compound, space group, method, anisotropic Eliashberg T_c [K]
monoclinic MoNbTe₄, "Cm, no. 8", anisotropic Eliashberg theory in PBEsol, 5.7